compound & space group & system & method & remark & volume [A^3/atom] \\
\hline
ZrHfCoFeMn$_2$Si$_4$ & P2 & - & HSE06 & doubtful & 15 \\
CuAuCa$_2$ & P4/mmm & - & HISS+SOC & - & 24 \\
AlAgNaF$_6$ & C2 & - & HSE06 & - & 14 \\
SnCd$_4$GeO$_8$ & C2/m & +1% biaxial strain in the (010) plane & MACE-MPA-0 (machine-learned potential) & - & 14 \\
In$_2$Zn & I4/mcm & - & HSE12s+SOC & - & 23 \\
Be$_4$CdS$_2$Se$_3$ & Imm2 & - & rVV10 & - & 18 \\
Sn$_4$NiPd & P4/mmm & - & HSE06 & - & 21 \\
OsCs$_2$O$_2$F$_4$ & C2/m & - & r2SCAN & - & 19 \\
Ta4WCr & P4/mmm & - & LDA & - & 16 \\
Ga4AlN2As3 & R3m & -0.5% biaxial strain in the (0001) plane & HSE06 & - & 18 \\
ordered Hf$_{0.5}$Zr$_{0.5}$O$_2$ & Pmn2$_1$ & +1.5% uniaxial strain along [100] & PBEsol & - & 10 \\
Pt2Cu2AsPS4 & Cm & - & HISS+SOC & - & 17 \\